Computed values

Task: estimate the PBE0-D3(BJ) result for the gas-phase reaction BBr3 + H2S → BBr2(SH) + HBr (remark: not checked against measurements; the barrier from the reactants' complex may be much higher).
Answer: Δ‡H (one step, 298 K, from separated reactants) 48.4 kJ mol⁻¹ and entropy of activation at 298 K and 1 bar (elementary step, from separated reactants) -142 J/(mol K)